At the B3LYP-D3(BJ) level, HF/TFA (135 °C, 20000 Pa) (remark: the pressure is the additive's, beside 1,000 Pa of HF) shows a transition state energy ETS with the helper molecule on nitride of -0.46 eV.
At the B3LYP-D3(BJ) level, HF with O=C(O)C(F)(F)C(F)(F)F as an additive (temperature 222 °C, pressure 20000 Pa) (remark: the pressure is the additive's, beside 1,000 Pa of HF) shows a transition state energy ETS with the helper molecule on nitride of -0.48 eV and a saddle-point energy on oxide with the helper molecule of 0.25 eV.